First-principles data

With GGA-PBEsol, we obtain for Cs2AuMnCl6 (P-3m1) (remark: doubtful: it includes the strain energy of another functional's geometry) a formation energy of -1.22 eV per atom.
With vdW-DF-cx, we obtain for monoclinic AlB5N3As3 (#8) (remark: doubtful: it includes the strain energy of another functional's geometry) a formation energy of -0.29 eV per atom.
Calculations on rhombohedral AlGaZnO4 (#160) with optB88-vdW (remark: doubtful: it includes the strain energy of another functional's geometry) yield a formation energy of -2.30 eV per atom.
With PET-OMAD-S (machine-learned potential), we obtain for α-germanium selenide (#62) (remark: doubtful: it includes the strain energy of another functional's geometry) a formation energy of -0.23 eV per atom. Measurements on it find a formation enthalpy of -50.3 kJ/mol, or -0.26066 eV/atom (298.15 K).